Compound	Space group	Theory	Modulus of rigidity (G) [GPa]	Young's modulus [GPa]
Fe$_{2}$SiB$_{2}$	P4/mbm, tetragonal	r²SCAN	123	318
La$_{7}$O$_{8}$Te$_{2}$	I4/mmm, tetragonal	r2SCAN+D4	18	48
Sr$_{3}$N$_{8}$	P4/mmm, tetragonal	r2SCAN+rVV10	15	40
B2 ReTi	-	PBEsol	88	236
Hg$_{2}$AuPt	I4/mmm, tetragonal	r²SCAN	11	31
NH4InSeS	P212121	r2SCAN+rVV10	12	29
TcMo$_{17}$S$_{36}$	Amm2, orthorhombic	r2SCAN+rVV10	38	94
TiTmGe	P4/nmm, tetragonal	r²SCAN	63	156